1. Pt1 S2 Se2 Zr1, Cl on the Se site (Cl_Se) (next to 1 Pt and 2 Zr) in a sheet, Cl doping level: 12.5%: DFT-r2SCAN thickness t measured between outermost atomic centres 3.969 Å, mean dopant–neighbour distance over the 3 closest atoms 2.810 Å, relative change in area per atom -3.288 %
2. Hf1 Se1 Te1, neutral Te on the Se site (Te_Se) in a sheet, 36-atom supercell: DFT-PBEsol thickness t measured between outermost atomic centres 3.665 Å, average outward relaxation of the first-neighbor shell around the defect 0.026 Å, maximum host-atom displacement 0.044 Å
3. ZrS2, neutral S vacancy in a sheet, 36-atom cell: DFT (LDA) thickness t measured between outermost atomic centres 3.109 Å, average outward relaxation of the first-neighbor shell around the defect 0.385 Å, maximum host-atom displacement 0.386 Å
4. tin monoxide, neutral O vacancy defect (Vac_O) in a sheet, 36-atom supercell: DFT-PBEsol thickness t measured between outermost atomic centres 2.480 Å, average outward relaxation of the first-neighbor shell around the defect -0.102 Å, maximum host-atom displacement 0.330 Å
5. tin diselenide, Br on the Se site (Br_Se) in a sheet, Br doping level: 7.14%: DFT-PBE thickness t measured between outermost atomic centres 3.389 Å, mean dopant–neighbour distance over the 3 closest atoms 2.982 Å, relative change in area per atom 0.943 %
6. Ge2 S1 Se2 Te1, neutral S on the Ge site (S_Ge) (next to 2 S and 4 Se) in a sheet, 36-atom supercell: DFT-PBE thickness t measured between outermost atomic centres 3.627 Å, average outward relaxation of the first-neighbor shell around the defect 0.015 Å, maximum host-atom displacement 0.146 Å
7. WS2, V substituting for W in a sheet, under +0.5% of biaxial strain in its plane, 8.33% V: DFT-PBEsol thickness t measured between outermost atomic centres 3.123 Å, mean dopant–neighbour distance over the 6 closest atoms 2.349 Å, relative change in area per atom 0.000 %
8. PtPdS4, neutral Pt vacancy in a sheet, 36-atom cell: DFT-PBEsol thickness t measured between outermost atomic centres 2.917 Å, average outward relaxation of the first-neighbor shell around the defect -0.370 Å, maximum host-atom displacement 1.137 Å
9. iron(II) iodide, Ga on the Fe site (Ga_Fe) in a sheet, 25% Ga-doped, at an in-plane biaxial strain of +0.5%: DFT-PBE (remark: not the ground state) thickness t measured between outermost atomic centres 3.239 Å, mean dopant–neighbour distance over the 6 closest atoms 2.893 Å, relative change in area per atom 0.000 %
10. Hf1 Pt1 S6 Zr1, neutral Hf on the Pt site (Hf_Pt) in a sheet, 36-atom supercell: DFT-PBE thickness t measured between outermost atomic centres 2.944 Å, average outward relaxation of the first-neighbor shell around the defect 0.098 Å, maximum host-atom displacement 0.109 Å
11. Bi1 Sb3 Se6, neutral Bi on the Sb site (Bi_Sb) (site 1 of 3) in a sheet, 20-atom supercell: DFT-PBEsol thickness t measured between outermost atomic centres 6.956 Å, average outward relaxation of the first-neighbor shell around the defect 0.055 Å, maximum host-atom displacement 0.085 Å
12. NbSe2, Bi substituting for Nb in a sheet, 14.3% Bi: DFT-PBE thickness t measured between outermost atomic centres 3.419 Å, mean dopant–neighbour distance over the 6 closest atoms 2.897 Å, relative change in area per atom 5.387 %
13. monoclinic Cd1 H4 O4 Zn1 (P2/m, #10), freestanding sheet, 2 ML: r2SCAN+D3(BJ) thickness t measured between outermost atomic centres 8.713 Å, average interlayer spacing 4.576 Å
14. Ge2 S1 Se1, neutral Se vacancy defect (Vac_Se) in a sheet, 32-atom supercell: DFT-PBE thickness t measured between outermost atomic centres 2.569 Å, average outward relaxation of the first-neighbor shell around the defect -0.447 Å, maximum host-atom displacement 0.677 Å
15. Sb2 Se1 Te2, neutral Te on the Se site (Te_Se) in a sheet, 35-atom supercell: DFT-PBEsol thickness t measured between outermost atomic centres 7.498 Å, average outward relaxation of the first-neighbor shell around the defect 0.035 Å, maximum host-atom displacement 0.051 Å
16. GeSe2, neutral Ge vacancy in a sheet, 36-atom cell: DFT-PBE thickness t measured between outermost atomic centres 4.911 Å, average outward relaxation of the first-neighbor shell around the defect 0.242 Å, maximum host-atom displacement 1.173 Å
17. MoTe2, neutral Mo vacancy in a sheet, 36-atom cell: DFT-PBEsol thickness t measured between outermost atomic centres 3.639 Å, average outward relaxation of the first-neighbor shell around the defect -0.122 Å, maximum host-atom displacement 0.131 Å
18. As1 Cl1 Fe2, Te on the Cl site (Te_Cl) in a sheet, Te doping level: 11.1%: DFT-PBEsol thickness t measured between outermost atomic centres 3.489 Å, mean dopant–neighbour distance over the 4 closest atoms 2.511 Å, relative change in area per atom 1.014 %
19. Br4 Cd1 Co1, freestanding sheet: DFT-PBE thickness t measured between outermost atomic centres 3.070 Å, avg. distance from Co to its 6 NNs 2.617 Å
20. carbon, substitutional N (N_C) in a sheet, N doping level: 5.56%: DFT-PBE thickness t measured between outermost atomic centres 0.000 Å, mean dopant–neighbour distance over the 3 closest atoms 1.416 Å, relative change in area per atom -0.676 %
21. Hf1 S2 Se2 Ti1, Bi on the Hf site (Bi_Hf) in a sheet, Bi doping level: 25%: DFT-PBE thickness t measured between outermost atomic centres 3.155 Å, mean dopant–neighbour distance over the 6 closest atoms 2.819 Å, relative change in area per atom 2.290 %
22. MoPBr, neutral P-on-Br antisite in a sheet, 36-atom cell: DFT-PBE thickness t measured between outermost atomic centres 3.496 Å, average outward relaxation of the first-neighbor shell around the defect 0.054 Å, maximum host-atom displacement 0.093 Å
23. ScSb3Se2Te4, neutral Te-on-Se antisite (3-fold site) in a sheet, 20-atom cell: DFT-PBE thickness t measured between outermost atomic centres 7.331 Å, average outward relaxation of the first-neighbor shell around the defect 0.112 Å, maximum host-atom displacement 0.180 Å
24. In4 S1 Se3, Cd on the In site (Cd_In) (site 4 of 4) in a sheet, Cd doping level: 6.25%: DFT-PBEsol thickness t measured between outermost atomic centres 5.412 Å, mean dopant–neighbour distance over the 4 closest atoms 2.663 Å, relative change in area per atom 1.206 %
25. HfSnS2Se2, Cl substituting for S in a sheet, 8.33% Cl: DFT-r2SCAN thickness t measured between outermost atomic centres 3.190 Å, mean dopant–neighbour distance over the 3 closest atoms 2.810 Å, relative change in area per atom 0.747 %
26. MgNSe3, neutral Mg vacancy in a sheet, 30-atom cell: DFT-PBEsol thickness t measured between outermost atomic centres 3.451 Å, average outward relaxation of the first-neighbor shell around the defect -0.013 Å, maximum host-atom displacement 0.217 Å
27. HfSSe, P substituting for S in a sheet, 14.3% P: DFT-PBEsol thickness t measured between outermost atomic centres 3.294 Å, mean dopant–neighbour distance over the 3 closest atoms 2.497 Å, relative change in area per atom 2.631 %
28. Hf1 Nb1 S4, neutral Hf vacancy defect (Vac_Hf) in a sheet, 36-atom simulation cell, biaxially strained in-plane by +1%: DFT-PBEsol thickness t measured between outermost atomic centres 2.996 Å, average outward relaxation of the first-neighbor shell around the defect 0.012 Å, maximum host-atom displacement 0.150 Å